DFT results

hexagonal diamond Sn [P6_3/mmc] was studied in DFT (PBE) (remark: doubtful), where its N(E) within ~0.2 eV of E_F equals 0.051 states/eV per atom.